Simulation summary

r2SCAN predicts that ScPd6Cu (P4/mmm) has an electric field gradient Vzz at Sc of -0.44 ×10²¹ V/m², an asymmetry parameter of the electric field gradient at Sc of 0.00, a Sc quadrupolar coupling constant CQ (absolute value) of 2.34 MHz, a frequency of the uppermost Sc NQR line of 0.502 MHz, an electric field gradient Vzz at Cu of -0.37 ×10²¹ V/m² and an asymmetry parameter of the electric field gradient at Cu of 0.00.